Simulation summary

V_O filled by one H in amorphous In-Ti-O, In:Ti = 5:1, over 11 sampled electron-trap-capable sites, E_C − E_F = 0 eV | HISS (remark: a learned potential made the glass; not checked against measurements; single trapped electrons weren't searched, and may be lower in hybrids) | percentage of sites favoring the +1 charge state energetically 100 %